Calculations on a (001) slab of F3 Ir2 O2 (thickness t ≈ 11 Å (ordered-cell indices), Br substitution at the outermost F sites) with DFT-HSE06 yield a net moment of 0.1 μB/atom.
With PET-OMat-S (machine-learned potential), we obtain for Fe2PdMn5Co (space group Cm) a bulk modulus of 118 GPa.
Calculations on a neutral Sb vacancy (site 2 of 2) in In2Al5As5Sb2 (space group Cm) (42-atom cell) with DFT (LDA) (remark: doubtful: the moment doesn't fit the electron count, so bands are partly filled on this k-mesh) yield a net spin moment of the cell of 0.879 μB and a largest spin moment on one atom of 0.186 μB.
With PET-MAD-S 1.6 (machine-learned potential), we obtain for Ag1 Au3 Mg2 Sr2 Zn2 (space group C2) a volume of 22 Å³/atom.
With DFT-PBEsol, we obtain for Ba1 Cu2 O14 Si4 Sr3 (space group Cm) an energy of formation of -2.6 eV/atom.
Calculations on the Hf1 Ir2 Mg1 (110) surface (space group Fm-3m) (11.2 Å slab) with DFT-PBEsol (remark: doubtful) yield a density of states within about 0.2 eV of the Fermi level of 0.502 states/eV per atom.
Calculations on a neutral C vacancy (VC) in C1 Ge1 Ti2 (space group R-3m) (supercell size: 28 atoms) with DFT (LDA) yield a density of states within about 0.4 eV of the Fermi level of 0.574 states/eV per atom.
With rev-vdW-DF2, we obtain for Ca3 O17 S1 Te3 Zr3 (space group P1) a calculated widest gap near the Fermi level of 1.816 eV and a calculated gap between filled and empty levels of 1.816 eV.
Calculations on Au3 Yb7 (space group P63mc) with DFT-PBEsol yield a density of states within about 0.4 eV of the Fermi level of 6.552 states/eV per atom.
With DFT-PBEsol, we obtain for a neutral Si-on-Ti antisite in Ti2PdSi2 (space group P4/mbm) (30-atom cell) a density of states within about 0.4 eV of the Fermi level of 0.605 states/eV per atom.
With DFT-PBEsol, we obtain for Bi2 Mn1 Zr6 (space group P-62m) an energy of formation of -0.4 eV/atom.
Calculations on Ge5 S2 Se2 Te1 (space group Cm) with HISS+SOC yield a calculated smallest direct gap of 0.533 eV and a hole mass (harmonic mean over directions) of 0.087 m_e.
With DFT-r2SCAN, we obtain for the Ag1 Au1 Mg1 Y1 (110) surface (space group F-43m) (7.3 Å slab) a work function of 3.5 eV.
With SCAN+rVV10, we obtain for a neutral Ag vacancy (VAg) (5-fold site) in Ag3 Au1 Ba2 Sn4 (space group P-4m2) (30-atom supercell, elemental reference states) (remark: doubtful: it includes the strain energy of another functional's geometry) a defect formation energy of 0.9 eV.
With DFT-r2SCAN, we obtain for Al-site Zn (ZnAl) (4-fold site) in Al3 C3 Lu1 (space group P63/mmc) (16.7% Zn-doped) a calculated widest gap near the Fermi level of 0.281 eV and a calculated gap between filled and empty levels of 0.000 eV.
Calculations on the Au4 Ca5 Ge1 (110) surface (space group P4/mmm) (5.0 Å slab) with optB88-vdW yield a work function of 2.9 eV.
Calculations on S-site Cl (ClS) (site 4 of 5) in Hf2 S5 Ta1 Te1 (space group P3m1) (sublattice concentration 1/20) with HSE06+D3(BJ) yield a substitution energy of 0.3 eV.
Calculations on Ag1 Ba5 (space group P4/mmm) with BEEF-vdW yield a density of states within about 0.2 eV of the Fermi level of 1.450 states/eV per atom.
Calculations on Sb substituting for S (site 5 of 5) in Sr2B2S5 (space group P1) (1 in 20) with r2SCAN+D3(BJ) yield a net spin moment of the cell of 1 μB and a largest spin moment on one atom of 0.194 μB.
Calculations on the hafnium indium carbide (11-20) surface (space group R3m) (9.8 Å slab) with r2SCAN+SOC yield a work function of 3.4 eV.
Calculations on Al substituting for Cd (site 4 of 4) in Cd4ZnS4Te (space group R3m) (1 in 16) with DFT-r2SCAN yield a lattice constant a of 4.174 Å, a lattice constant c of 51.42 Å, a mean distance from the doped site to its 4 nearest neighbours of 2.312 Å and a change in volume per atom of -0.340 %.
With DFT-r2SCAN, we obtain for Ge1 Ni3 Ru1 Si1 (space group Pm) a mean distance from Ge to its 9 nearest neighbours of 2.437 Å and a mean distance from Si to its 9 nearest neighbours of 2.384 Å.
Calculations on tantalum disulphide (space group R-3m) with LDA+SOC yield a density of states within about 0.4 eV of the Fermi level of 0.482 states/eV per atom.
With DFT-r2SCAN, we obtain for the (010) surface of potassium hexafluoroarsenate(V) (space group C2/m) (3.8 Å slab) a calculated band gap of 7.1 eV.